Calculated properties

[rVV10] monoclinic C12H8AgN5O3 (C2), 2 GPa: average electron effective mass = 2.10 m₀